Calculated properties

AlLuO₈Ta₂ (space group P2, #3) by DFT (PBEsol) (remark: doubtful: the cell and its end members may not have kept one structure) => energy of mixing from LuTaO4 and AlTaO4 in the P2/c structure 50.58 meV/atom